bare a-InGaZnO$_{4}$, surface O atom (bonded to Ga and In, and to In of the adsorbate; 0.8 Å below the adsorbate-free surface's top heavy atom) beside reacted (3-dimethylaminopropyl)dimethylindium (split into C6H15InN (on O) and CH3 (on In)), at a coverage of 0.86/nm² by r2SCAN+rVV10 (remark: one small patch, and a learned potential made the glass; other products may be lower) → length of the O–Ga bond 1.80 Å, length of the O–In bond 2.16 Å, d(O–In_ads) 2.15 Å